Simulation summary

[r2SCAN meta-GGA] a-InGaO (In:Ga = 1:1), O atom (bonded to 3 In and 1 Ga; 3.12 Å from the defect) at interstitial H (charge -1; as a hydroxyl; nearest metals Ga at 2.6 Å, In at 2.6 Å, In at 2.6 Å, In at 2.7 Å and In at 3.2 Å) (remark: such values missed their lab check; a learned potential made the glass; it may ionize in a larger cell; metals trap two of the electrons, and in HSE06 such forms are almost never as stable as charge +1): ¹⁷O quadrupole coupling C_Q (eQV_zz/h) = -2.05 MHz, asymmetry η_Q of the quadrupole coupling tensor = 0.45
[r2SCAN meta-GGA] underdense amorphous InGaZnO4 of density 5.53 g/cm³, O atom (bonded to 1 In, 1 Ga and 1 Zn; 3.46 Å from the defect) at an O vacancy (charge +2; the missing O was bonded to 1 In, 2 Ga and 1 Zn; nearest metals Ga at 2.1 Å, Ga at 2.2 Å, In at 2.5 Å, Zn at 2.8 Å and Ga at 3.7 Å) (remark: such values missed their lab check; a learned potential made the glass): ¹⁷O quadrupole coupling C_Q (eQV_zz/h) = 4.86 MHz, asymmetry η_Q of the quadrupole coupling tensor = 0.56
[LAK on r²SCAN geometries] amorphous phase of In-Ga-Zn-O with 2:1:1 cation stoichiometry, O atom (neighbours Zn at 1.92 Å (which has 4 O), In at 2.03 Å (6 O), In at 2.13 Å (6 O); 3.4 Å from the defect) at an O vacancy (charge 0; the missing O was bonded to 2 In and 2 Zn; nearest metals In at 1.3 Å, In at 1.8 Å, Zn at 2.3 Å, Zn at 2.7 Å and Ga at 3.5 Å) (remark: such values missed their lab check; a learned potential made the glass; includes a lasting rearrangement of the glass): ¹⁷O quadrupole coupling C_Q (eQV_zz/h) = 4.81 MHz, asymmetry η_Q of the quadrupole coupling tensor = 0.47
[r2SCAN meta-GGA] amorphous phase of In-Ga-Zn-O with 3:2:1 cation stoichiometry, O atom (bonded to 2 In and 1 Ga; 2.70 Å from the defect) at an O vacancy (charge 0; the missing O was bonded to 2 In and 1 Ga; nearest metals In at 1.8 Å, In at 2.3 Å, Ga at 2.6 Å, Ga at 3.0 Å and Ga at 3.3 Å) (remark: such values missed their lab check; a learned potential made the glass; it may ionize in a larger cell): ¹⁷O quadrupole coupling C_Q (eQV_zz/h) = 6.43 MHz, asymmetry η_Q of the quadrupole coupling tensor = 0.23
[HSE06 on r²SCAN geometries] amorphous phase of In-Ga-Zn-O with 4:1:1 cation stoichiometry, O atom (bonded to 2 In, 1 Ga and 1 Zn; 2.78 Å from the defect) at an O vacancy holding one H (charge -1; as H on metal; the missing O was bonded to 2 In and 2 Ga; nearest metals Ga at 1.8 Å, Ga at 2.2 Å, In at 2.3 Å, In at 2.3 Å and Ga at 3.4 Å) (remark: such values missed their lab check; a learned potential made the glass; the structure isn't a minimum in HSE06; it may ionize in a larger cell; metals trap two of the electrons, and in HSE06 such forms are almost never as stable as charge +1): ¹⁷O quadrupole coupling C_Q (eQV_zz/h) = -1.82 MHz
[r2SCAN meta-GGA] a-InZnO (In:Zn = 5:1), O atom (bonded to 4 In; 2.94 Å from the defect) at interstitial H (charge -1; as a hydroxyl; nearest metals In at 2.6 Å, In at 2.7 Å, In at 2.8 Å, In at 2.9 Å and In at 2.9 Å) (remark: such values missed their lab check; a learned potential made the glass; it may ionize in a larger cell; metals trap two of the electrons, and in HSE06 such forms are almost never as stable as charge +1; includes a lasting rearrangement of the glass): ¹⁷O quadrupole coupling C_Q (eQV_zz/h) = 2.13 MHz, asymmetry η_Q of the quadrupole coupling tensor = 0.52
[r2SCAN meta-GGA] amorphous phase of In-Ga-Zn-O with 1:1:2 cation stoichiometry, O atom (bonded to 1 In, 1 Ga and 2 Zn; to 1 In, 1 Ga and 1 Zn without the defect; 3.96 Å from the defect) at interstitial H (charge -1; as H on metal; nearest metals Ga at 1.6 Å, Zn at 2.1 Å, Ga at 2.6 Å, Zn at 2.7 Å and Ga at 3.1 Å) (remark: such values missed their lab check; a learned potential made the glass; usually not the lowest form at this charge): ¹⁷O quadrupole coupling C_Q (eQV_zz/h) = -3.01 MHz, asymmetry η_Q of the quadrupole coupling tensor = 0.77
[HSE06 on r²SCAN geometries] amorphous phase of In-Ga-Zn-O with 1:3:2 cation stoichiometry, O atom (bonded to 1 In, 1 Ga and 1 Zn; 3.12 Å from the defect) at an O vacancy holding one H (charge +1; as H on metal; the missing O was bonded to 1 In, 1 Ga and 2 Zn; nearest metals Ga at 1.7 Å, Zn at 2.1 Å, Zn at 2.3 Å, In at 2.8 Å and Ga at 3.5 Å) (remark: such values missed their lab check; a learned potential made the glass): ¹⁷O quadrupole coupling C_Q (eQV_zz/h) = 5.67 MHz
[r2SCAN meta-GGA] a-GaZnO (Ga:Zn = 1:2), O atom (bonded to 1 Ga and 2 Zn; 3.54 Å from the defect) at interstitial H (charge -1; as a hydroxyl; nearest metals Zn at 2.5 Å, Zn at 2.7 Å, Zn at 2.8 Å, Ga at 2.9 Å and Ga at 3.0 Å) (remark: such values missed their lab check; a learned potential made the glass; it may ionize in a larger cell; metals trap two of the electrons, and in HSE06 such forms are almost never as stable as charge +1): ¹⁷O quadrupole coupling C_Q (eQV_zz/h) = 2.60 MHz, asymmetry η_Q of the quadrupole coupling tensor = 0.65
[LAK on r²SCAN geometries] amorphous phase of In-Ga-Zn-O with 5:1:3 cation stoichiometry, O atom (bonded to 2 In, 1 Ga and 1 Zn at 2.03 to 2.18 Å), defect-free, quenched sample 3 (remark: such values missed their lab check; a learned potential made the glass): ¹⁷O quadrupole coupling C_Q (eQV_zz/h) = -2.26 MHz
[HSE06 on r²SCAN geometries] a-InZnO (In:Zn = 1:3), O atom (bonded to 2 In and 2 Zn; 2.96 Å from the defect) at interstitial H (charge -1; as H on metal; nearest metals Zn at 1.6 Å, Zn at 1.9 Å, In at 2.9 Å, Zn at 3.0 Å and Zn at 3.0 Å) (remark: such values missed their lab check; a learned potential made the glass; usually not the lowest form at this charge): ¹⁷O quadrupole coupling C_Q (eQV_zz/h) = -1.98 MHz
[r2SCAN meta-GGA] amorphous phase of In-Ga-Zn-O with 3:1:1 cation stoichiometry, O atom (bonded to 3 In and 1 Zn; 2.48 Å from the defect) at interstitial H (charge -1; as H on metal; nearest metals In at 1.9 Å, In at 2.0 Å, In at 2.7 Å, Zn at 2.9 Å and In at 3.2 Å) (remark: such values missed their lab check; a learned potential made the glass; usually not the lowest form at this charge; includes a lasting rearrangement of the glass; the sign means little, as η is near 1): ¹⁷O quadrupole coupling C_Q (eQV_zz/h) = 2.43 MHz, asymmetry η_Q of the quadrupole coupling tensor = 1